Computed values

* orthorhombic Ba4InAs3Te(110) in Cmmm: the study of adsorption in HSE06 (starting from r2SCAN+rVV10's structures) O adsorption energy (HSE06) 0.04 eV, S adsorption energy (HSE06) -1.11 eV, HSE06 adsorption energy of O relative to that of S 1.15 eV
* tetragonal YAu3(112) in I4/mmm: the study of adsorption in HSE06 (starting from r2SCAN's structures) O adsorption energy (HSE06) 0.56 eV
* monoclinic Ba2Sr4C9(001) in C2/m: the study of adsorption in HSE06 (starting from r2SCAN's structures) O adsorption energy (HSE06) 0.18 eV, S adsorption energy (HSE06) -1.73 eV, HSE06 adsorption energy of O relative to that of S 1.91 eV
* tetragonal AgZn2InSe4(001) in I-42m: the study of adsorption in HSE06 (starting from r2SCAN's structures) O adsorption energy (HSE06) 2.51 eV, S adsorption energy (HSE06) 0.95 eV, HSE06 adsorption energy of O relative to that of S 1.56 eV
* tetragonal TiPd8(110) in I4/mmm, slab: large: the study of adsorption in HSE06 (starting from r2SCAN's structures) O adsorption energy (HSE06) 1.50 eV, CO adsorption energy (HSE06) -1.72 eV, HSE06 adsorption energy of O relative to that of CO 3.22 eV
* orthorhombic Y2PbSnGe2(001) in Pmmn, slab: large: the study of adsorption in HSE06 (starting from r2SCAN's structures) O adsorption energy (HSE06) 1.22 eV
* orthorhombic KTiW3Si8N16(100) in Amm2: the study of adsorption in HSE06 (starting from r2SCAN's structures) O adsorption energy (HSE06) 3.08 eV
* orthorhombic ZnIn2GeN4(010) in Pna21: the study of adsorption in HSE06 (starting from r2SCAN's structures) O adsorption energy (HSE06) 2.14 eV, S adsorption energy (HSE06) -0.35 eV, HSE06 adsorption energy of O relative to that of S 2.49 eV